{"compound": "C2OsY2", "space_group": "Pnma, #62", "method": "r2SCAN meta-GGA", "mass density [g cm⁻³]": 8.04, "energy above the convex hull of competing phases [meV/atom]": -23, "cohesive energy E_c [eV/atom]": 6.81, "density of states at the Fermi level [per eV per atom]": 0.49}